{"compound": "NiTa2Se6", "system": "atomically thin sheet", "method": "MS0", "WF [eV]": 5.19}
{"compound": "Pt2OCl2", "space_group": "I41/amd", "method": "HSE06 hybrid DFT", "formation energy per atom [eV/atom]": -0.48}
{"compound": "MgAgAs-type LuPtSb", "system": "Pb-on-Sb substitution, substitution level 1/8", "method": "HSE06 hybrid DFT", "remark": "doubtful: it includes the strain energy of another functional's geometry", "substitutional energy [eV]": 1.12}
{"compound": "(11-20) FrLuSe2 surface", "space_group": "R-3m", "system": "slab thickness = 6.2 Å", "method": "HSE12s", "CBM depth below vacuum [eV]": 2.09}